First-principles data

When the elementary step cyclo[CH2CH2CH2CHCH]* → cyclo[CH2CH2CHCHCH]* + H* on the Ru(10-11) surface is calculated with harmonic transition-state theory on rev-vdW-DF2 (remark: this method missed its lab check on barriers), the log10 of the forward rate constant in s⁻¹ at 200 °C is 12.7, the log10 of the forward rate constant in s⁻¹ at 300 °C is 12.7, the log10 of the forward rate constant in s⁻¹ at 400 °C is 12.7, the 300 °C reverse rate constant per site at unit coverages, log10(k/s⁻¹) is 7.6 and the log10 of the reaction probability per gas-surface collision at 300 °C is 0.0.

When the reaction RuCl4* + H* → RuCl3* + HCl* on Ru/Si-terminated CsCl-type RuSi(110) is calculated with harmonic transition-state theory on rev-vdW-DF2 (remark: this method missed its lab check on barriers; only an estimate, as no saddle converged), the log10 of the forward rate constant in site⁻¹ s⁻¹ at 200 °C and unit coverages is 2.3, the log10 of the forward rate constant in site⁻¹ s⁻¹ at 300 °C and unit coverages is 4.3, the log10 of the forward rate constant in site⁻¹ s⁻¹ at 400 °C and unit coverages is 5.8 and the 300 °C reverse rate constant per site at unit coverages, log10(k/s⁻¹) is 10.0.

We ran harmonic transition-state theory on r2SCAN+rVV10//rev-vdW-DF2 on AlHBr(ads) → AlBr(ads) + H(ads) on Al-terminated γ-TiAl(110) (remark: the same calculation in rev-vdW-DF2 missed its lab check on barriers; no saddle was found on the path; the slab's lower magnetic state isn't used) and found that its log10 of the forward rate constant in s⁻¹ at 200 °C is 12.6, its log10 of the forward rate constant in s⁻¹ at 300 °C is 12.8, its log10 of the forward rate constant in s⁻¹ at 400 °C is 13.0 and its 300 °C reverse rate constant per site at unit coverages, log10(k/s⁻¹) is 7.8.

We ran harmonic transition-state theory on rev-vdW-DF2 on the reaction SiC* → C* + Si* on Rh(111) (remark: this method missed its lab check on barriers) and found that its log10 of the forward rate constant in s⁻¹ at 200 °C is 10.4, its log10 of the forward rate constant in s⁻¹ at 300 °C is 10.8, its log10 of the forward rate constant in s⁻¹ at 400 °C is 11.0 and its 300 °C reverse rate constant per site at unit coverages, log10(k/s⁻¹) is 7.1.